Calculated properties

| formula | symmetry | case | expt. | theory | remark | result |
|---|---|---|---|---|---|---|
| (010) CaMg2Sb2 surface | Fdd2, #43 | - | - | r2SCAN+rVV10 | - | surface energy 0.66 J/m2 |
| K11In(PO4)4 | P1 | - | - | r2SCAN+rVV10 | - | volume 16.0 Å³/atom |
| ordered Ga0.2Al0.8As | Cmc2_1, #36 | - | - | HSE06 hybrid DFT | - | computed band gap 2.16 eV |
| CoGe2 | Fm-3m | - | CoGe2 (face-centered orthorhombic): density 7.5 g/cm³ | DFT (PBEsol) | - | density 7.77 g/cm³; energy above competing phases 27 meV/atom; states at Fermi level 0.42 per eV per atom |
| Ta2WRe | P4/mmm, #123 | - | - | r2SCAN meta-GGA | - | root-mean-square Fermi velocity 8.63 10⁵ m/s |
| Zn2BeO3 | Imm2, #44 | - | - | Boltzmann equation in the hybrid HSE06 | - | share of the lattice thermal conductivity that is tunnelling between modes at 300 K by the Boltzmann equation in HSE06 1.48 %; ratio of the best direction's lattice thermal conductivity to the worst's at 300 K by the Boltzmann equation in HSE06 1.15; lattice thermal conductivity in its worst direction at 300 K by the Boltzmann equation in HSE06 20.31 W/(m K); mean width of the phonons, as a share of their frequency, at 300 K by the Boltzmann equation in HSE06 1.18 %; mean lattice thermal conductivity at 300 K by the Boltzmann equation in HSE06 22.26 W/(m K); mean lattice thermal conductivity in HSE06 at 300 K in grains of 20 nm 6.8 W/(m K) |
| (211) PdSi64 surface | P-43m, #215 | - | - | r2SCAN meta-GGA | may be polar | surface energy 1.53 J/m2 |
| Hf2IrAl3 | Ama2, #40 | - | - | r2SCAN meta-GGA | - | density 10.51 g/cm³; energy above competing phases -28 meV/atom; cohesive energy 5.90 eV/atom; states at Fermi level 0.70 per eV per atom |
| TlScSe2 | P6_3/mmc, #194 | temperature: 900, bands: hse06, carriers: electrons, doping: 19 | - | strained cells' stresses (r2SCAN) | - | longitudinal modulus, as AMSET was given it 83 GPa |
| TlNbO2Br2 | Amm2, #38 | - | - | DD-RSH-CAM with spin-orbit coupling | - | computed band gap 3.58 eV |
| Y2Ru | Fm-3m, #225 | NM calculation | - | r2SCAN meta-GGA | - | density 6.02 g/cm³; cohesive energy 5.08 eV/atom; states at Fermi level 0.409 per eV per atom |
| Cs2Zn3Se4 | Ibam, #72 | - | - | r2SCAN meta-GGA | - | volume 28.9 Å³/atom |
| Ca4ScN3 | R-3m | spin-orbit: if heavy | - | r2SCAN meta-GGA | - | resistivity at 300 K of a square wire 8 nm wide in r2SCAN, with any correction for spin-orbit coupling 21.4 μΩ cm |
| ordered Mg0.375Zn0.625O | P3m1, #156 | - | - | HSE06 hybrid DFT | - | volume 11.9 Å³/atom |
| (103) LuCuZnAs2 surface | Pnma, #62 | - | - | r2SCAN meta-GGA | - | surface energy 0.68 J/m2 |
| CaLaTiWO6 | Pc, #7 | - | - | r2SCAN+U | - | computed Kane energy of the transition across the least direct gap 0.00 eV; computed height of the onset of absorption above the band gap 0.32 eV; birefringence at 589 nm 1.484; refractive index at 589 nm 2.92 |
| Co4Ni3Pt | P4/mmm, #123 | - | - | r2SCAN meta-GGA | - | volume 11.4 Å³/atom |
| CuCo2Te4 | Fd-3m | spin-orbit: if heavy | - | Ziman's formula (on r2SCAN's electron-phonon coupling, with PBEsol's spin-orbit correction) | - | rise of the phonon-limited resistivity with temperature at 300 K in r2SCAN, with any correction for spin-orbit coupling 0.362 % per K |
| Ge2Se3 | R-3m, #166 | - | - | vdW-DF3-opt2 | - | energy of formation -0.20 eV/atom |
| iridium disulphide | P-3m1, #164 | - | IrS2 (Pnma): formation enthalpy -0.4768 eV/atom | rev-vdW-DF2 | - | energy of formation -0.35 eV/atom |
| KCaCrO4F | P2_1/c, #14 | temperature: 300 | - | Boltzmann equation in r2SCAN | - | mean width of the phonons, as a share of their frequency, at 300 K by the Boltzmann equation in r2SCAN 10.94 % |
| 2H-barium nickel trioxide | P6_3/mmc, #194 | - | - | r2SCAN+U | - | bulk modulus 99 GPa |
| (0001) Li2In3Sn3 surface | R-3m, #166 | - | - | r2SCAN meta-GGA | - | work function 3.55 eV |
| Hf2O3Se | P21 | gap: HSE06, wavelength: 589, thickness: 500 | - | an independent-particle absorption spectrum (r2SCAN+rVV10, shifted to HSE06's gap) | - | computed height of the onset of absorption above the band gap 0.16 eV; refractive index at 589 nm 2.47; birefringence at 589 nm 0.112 |
| Na2N | P4/nmm, #129 | - | - | rev-vdW-DF2 | - | energy above competing phases 37 meV/atom; states at Fermi level 0.42 per eV per atom |
| lutetium orthoaluminate | Pnma, #62 | temperature: 300 | thermal conductivity 11 W/(m K) (perovskite, single crystal, 298 K, undoped, approximate average of literature data) | r2SCAN meta-GGA | - | lattice thermal conductivity in its best direction at 300 K by the Boltzmann equation in r2SCAN 11.72 W/(m K); mean lattice thermal conductivity with one isotope of each element at 300 K by the Boltzmann equation in r2SCAN 11.25 W/(m K); share of the heat-carrying phonons' scattering that is by four-phonon collisions at 300 K by the Boltzmann equation in r2SCAN 4.9 %; free path beyond which half of the heat is carried at 300 K by the Boltzmann equation in r2SCAN 90.9 nm; lattice thermal conductivity along a at 300 K by the Boltzmann equation in r2SCAN 10.36 W/(m K); lattice thermal conductivity along b at 300 K by the Boltzmann equation in r2SCAN 11.72 W/(m K) |
| PdPtS2 | Pmmm, #47 | temperature: 300 | - | Boltzmann equation in PET-MAD, on a structure that the potential relaxed and DFT didn't | - | mean lattice thermal conductivity at 300 K by the Boltzmann equation in a learned potential 44.45 W/(m K); lattice thermal conductivity in its best direction at 300 K by the Boltzmann equation in a learned potential 55.38 W/(m K); lattice thermal conductivity in its worst direction at 300 K by the Boltzmann equation in a learned potential 36.83 W/(m K); ratio of the best direction's lattice thermal conductivity to the worst's at 300 K by the Boltzmann equation in a learned potential 1.50; mean lattice thermal conductivity with one isotope of each element at 300 K by the Boltzmann equation in a learned potential 47.42 W/(m K); mean width of the phonons, as a share of their frequency, at 300 K by the Boltzmann equation in a learned potential 0.30 % |
| CeHfAsO6 | P312 | - | - | r2SCAN meta-GGA | - | volume 13.2 Å³/atom |
| ordered Cs0.5K3.5Br | R-3m, #166 | - | - | r2SCAN meta-GGA | - | resistivity at 300 K of a square wire 8 nm wide in r2SCAN 24.7 μΩ cm |
| MnV2N3 | Cmcm | - | - | r2SCAN meta-GGA | - | largest atomic moment 3.18 μB; magnetisation 0.00 T; size of the spin polarisation at Fermi level 0.00 %; lead of parallel spins over the best other order -114 meV per magnetic atom |
| WFe2Zn | Fm-3m, #225 | - | - | r2SCAN meta-GGA | - | net moment 0.00 μB/atom |
| scandium monoselenide | P6_3/mmc, #194 | spin-orbit: if heavy | - | r2SCAN with the coupling to phonons | - | Sommerfeld coefficient γ in r2SCAN, with any correction for spin-orbit coupling 3.78 mJ/(mol K²) |